We ran r2SCAN on In3Pt12Ti (Im-3m, no. 229) and found that its bulk elastic modulus is 226 GPa.